Task: estimate the HSE06 on r²SCAN geometries result for a Zn atom (bonded to 5 O; 2.32 Å from the defect) at interstitial H (charge -1; as H on metal; nearest metals Ga at 1.6 Å, Zn at 2.3 Å, Zn at 2.5 Å, In at 3.1 Å and Ga at 3.1 Å) in InGaZnO4 (amorphous, quench rate = 270 K/ps) (remark: such values missed their lab check; a learned potential made the glass; usually not the lowest form at this charge; the sign means little, as η is near 1).
Answer: QCC C_Q for Zn-67 -24.1 MHz